compound & case & theory & remark & reaction energy ΔE of the surface conversion [eV] \\
\hline
a-Al$_{2}$O$_{3}$ surface, no adsorbates & reaction Al* + BBr3(g) → [1 B in Al's place]* + AlBr3(g) at a top Al atom (originally bonded to 3 O), cell area 1.11 nm² & HSE06-D3(BJ)//r2SCAN+rVV10 & not checked against measurements; one patch of a glass that a learned potential made & -1.70 \\